I trapped at a vacancy of N in HfN (Fm-3m) (I next to 6 Hf and 12 N) was studied in DFT (r2SCAN), where its Bader charge on I equals -0.79 e and its I Bader volume equals 21.4 Å3.

Within r²SCAN on r²SCAN+rVV10 geometries, an I atom (no bond to the surface; accepting 2 H bonds from N) of reacted SiH2I2 (split into H2ISi (on N) and I (with no bond to the surface)) on NH2/H-terminated Si(100)-(2×1) (one of each per dimer, all NH2 on the same side of the dimer row) (adsorbate coverage of 0.85 per nm²) (remark: other products may be lower) is found to have a Bader charge on I in the ground state of -0.67 e, a Bader atomic charge q(I) in the core-hole final state, hole charge counted of 0.04 e and a ΔN_Bader of the adsorbate (core-hole state minus ground state, overestimates charge transfer) of 0.23.

Within r²SCAN on r²SCAN+rVV10 geometries, an I atom (in H2ISi; bonded to Si) of reacted SiH2I2 (split into H2ISi (on As) and I (on In)) on bare In0.5Ga0.5As (110) substrate (adsorbate coverage of 0.69 per nm²) (remark: the alloy is an ordered stand-in; other products may be lower) is found to have a Bader charge on I in the ground state of -0.52 e, a Bader atomic charge q(I) in the core-hole final state, hole charge counted of 0.08 e and a ΔN_Bader of the adsorbate (core-hole state minus ground state, overestimates charge transfer) of 0.42.